DFT results

NbMnSi [P-62m] by SCAN -> ΔE_f -0.57 eV per atom
tetragonal intermetallic IrPd2Al2Pb [P4/mmm] by r²SCAN -> ΔE_f -0.68 eV per atom
orthorhombic intermetallic ThRu3 [Pmma] by r²SCAN -> ΔE_f -0.16 eV per atom
tetragonal zirconium oxide (Zr2O3) [P-4m2] by r²SCAN -> ΔE_f -3.38 eV per atom
orthorhombic nickel gallium germanide (NiGaGe) [Cmce] by r²SCAN -> ΔE_f -0.24 eV per atom
monoclinic yttrium copper aluminum oxide (YCu3Al2O6) [C2/m] by r²SCAN -> ΔE_f -2.30 eV per atom
PtInTe [Pbca] by r²SCAN+rVV10 -> ΔE_f -0.54 eV per atom
tetragonal BaLaScOsSiO3 [P4/nmm] by r²SCAN -> ΔE_f -2.46 eV per atom
monoclinic Li3SrCaPN4 [P2_1/m] by HSE -> ΔE_f -0.87 eV per atom
trigonal niobium vanadium gold carbide (Nb4V12Au8C11) [P3m1] by r²SCAN -> ΔE_f -0.46 eV per atom
trigonal YSiBO5 [P3_121] by r²SCAN -> ΔE_f -3.21 eV per atom
Ba3SnO [P63/mmc] by r²SCAN+rVV10 -> ΔE_f -1.65 eV per atom
As4P7 [C2/c] by vdW-DF3-opt2 -> ΔE_f 0.07 eV per atom
monoclinic calcium niobium oxide (CaNb2O6) [P2_1/c] by r²SCAN -> ΔE_f -3.14 eV per atom; vs lab value: CaNb2O6 (Pbcn): formation enthalpy -2675.2 kJ/mol (298 K)
orthorhombic RuVO2F6 [Amm2] by r²SCAN+rVV10 -> ΔE_f -2.29 eV per atom
rhombohedral Be3B2O3N2 [R3m] by r²SCAN -> ΔE_f -2.23 eV per atom